Simulation summary

Within r2SCAN+rVV10, gamma-CuI [F-43m] (temperature: 250) is found to have a largest principal value of the r2SCAN BTE lattice thermal conductivity tensor at 250 K of 7.14 W/m-K, a minimum principal component of κ_ph(250 K) from the BTE at the r²SCAN level of 7.14 W/m-K, a lattice thermal conductivity anisotropy ratio κ_max/κ_min at 250 K (BTE, r2SCAN) of 1.00, a r2SCAN-BTE orientationally averaged lattice thermal conductivity at 250 K in the isotopically pure limit of 7.16 W/m-K, a ⟨Γ/ω⟩ (phonon BTE, r2SCAN, 250 K) of 3.2 % and a MFP below which phonons contribute 50% of κ_lat at 250 K (r²SCAN, BTE) of 141.1 nm.